Computed values

Crystal & Space group & Case & Method & Remark & Result \\
\hline
YIn2AlN4 & Pmm2 & - & DFT-PBEsol & doubtful: the gap is so narrow that the bands may be crossed or inverted & calculated band gap E_g 0.07 eV \\
YIr2Si2 & I4/mmm & neutral N interstitial, 25-atom cell & DFT-r2SCAN & - & N(E) within ~0.4 eV of E_F 0.251 states/eV per atom \\